Calculated properties

At the r²SCAN+D3(BJ) level, an isolated sheet of monoclinic AgBrCl [Cm] (4-layer stack) shows a cleavage energy of 0.3 J/m2.
At the DFT (PBEsol) level, the (0001) rhombohedral V3C2 surface [R-3c] (6.8 Å thin film) shows a surface energy γ of 3.8 J/m2.
According to r2SCAN meta-GGA, tetragonal MgAl2GeN4 [I-42m] has a cell volume per atom of 11 Å^3/atom.
According to r²SCAN+D3(BJ), the (110) orthorhombic CuPtSb surface [Cmce] (9.8 Å thin film) (remark: doubtful: it includes the strain energy of another functional's geometry) has a surface energy γ of 1.4 J/m2.
At the r2SCAN meta-GGA level, the (101) tetragonal Co4Zn surface [I4/m] (8.9 Å thin film) shows a computed electronic band gap of 0.0 eV.
According to PET-MAD-S 1.6 (machine-learned potential), Na4LiI5 [Immm] has a heat of formation of -1.6 eV per atom.
At the vdW-DF-cx level, triclinic SnGe7SeTe7 [P1] shows a computed E_LUMO − E_HOMO of 0.048 eV.
At the r2SCAN meta-GGA level, substitutional Sb on the Al site in wurtzite AlN [P63mc] (on 1 of 36 sublattice sites) shows a unit-cell edge length a of 3.117 angstrom, a unit-cell edge length c of 5.029 angstrom, an average bond length at the dopant site (4 nearest neighbors) of 2.234 angstrom and a ΔV_atom/V_atom of 1.679 %.